Computed values

Within HSE06+D3(BJ), As<sub>4</sub>Se<sub>4</sub>Br<sub>3</sub>Cl (space group Cm) (using the Sb<sub>4</sub>Se<sub>4</sub>Br<sub>3</sub>Cl cell parameters) is found to have a computed VBM–CBM gap of 1.3 eV.
Rh<sub>2</sub>TiY (space group P4/mmm) was studied in DFT-r2SCAN, where its ΔH<sub>f</sub> equals -0.8 eV/atom.
GaAlPSb (space group Pmm2) (+2% biaxial strain in the (010) plane) was studied in DFT-r2SCAN, where its ΔE vs. the undeformed cell equals 8.623 meV/atom and its mean in-plane stress (negative in compression) equals 2.782 GPa.
Ga<sub>5</sub>InBAs<sub>7</sub> (space group R3m) was studied in PET-OMAD-S+D3(BJ) (machine-learned potential), where its C44 equals 30.18 GPa, its Poisson's ratio (Voigt–Reuss–Hill average) equals 0.290, its Vickers hardness predicted by an empirical model equals 5.362 GPa, its longitudinal sound speed in the polycrystalline material equals 4.663 km/s, its polycrystalline shear wave velocity equals 2.536 km/s and its Debye temperature from elastic constants equals 303.1 K.
Within PET-OMat-S (machine-learned potential), Pb<sub>2</sub>SnSiO<sub>8</sub> (space group C2/m) is found to have a G<sub>Hill</sub> of 76.48 GPa, an E<sub>VRH</sub> of 196.1 GPa, a Poisson's ratio (Voigt–Reuss–Hill average) of 0.282, a longitudinal sound speed in the polycrystalline material of 5.707 km/s, a polycrystalline shear wave velocity of 3.145 km/s and a Debye temperature from elastic constants of 451.6 K.
Al<sub>3</sub>PAsSb (space group Imm2) was studied in rSCAN, where its computed minimum direct band gap equals 1.522 eV.
Within DFT-r2SCAN, CuPtPd<sub>2</sub> (space group P4/mmm) (using the Pd<sub>2</sub>PtAu cell parameters) is found to have a lowest zone-center optical phonon frequency (negative if imaginary) of 70.34 cm⁻¹.
AlInAg<sub>2</sub>Zn<sub>2</sub>Zr<sub>2</sub> (space group P-4m2) was studied in DFT-HSE06 (remark: doubtful: it includes the strain energy of another functional's geometry), where its ΔH<sub>f</sub> equals -0.1 eV/atom.